zinc-blende carborundum, O_C center, N_defect = 1e20 cm^-3, charge state +2, free-carrier scattering omitted by PBEsol (partly with r2SCAN force constants) + T-matrix and Boltzmann transport (remark: the same calculation in r2SCAN missed its lab check on dopants that give free carriers; the defect's scattering is probably a little low; may not be converged in the phonon mesh) → phonon thermal conductivity k_ph at 300 K for a Casimir length of 20 nm 31.5 W m⁻¹ K⁻¹, phonon thermal conductivity k_ph at 300 K for a Casimir length of 100 nm 74.6 W m⁻¹ K⁻¹, phonon thermal conductivity k_ph at 300 K for a Casimir length of 1000 nm 143 W m⁻¹ K⁻¹
diamond cubic Si (Fd-3m) by PBEsol (partly with r2SCAN force constants) + Boltzmann transport (3- and 4-phonon and isotope scattering) (remark: only informally compared with measurements) → phonon thermal conductivity k_ph at 300 K for a Casimir length of 20 nm 15.2 W m⁻¹ K⁻¹, phonon thermal conductivity k_ph at 300 K for a Casimir length of 100 nm 36.1 W m⁻¹ K⁻¹, phonon thermal conductivity k_ph at 300 K for a Casimir length of 1000 nm 72.9 W m⁻¹ K⁻¹